Computed values

Compound & Symmetry & Method & Density of states at the Fermi energy including spin-orbit interaction [per eV per atom] \\
\hline
tetragonal In1 Ru3 Ta2 & P4/mmm & r2SCAN & 0.51 \\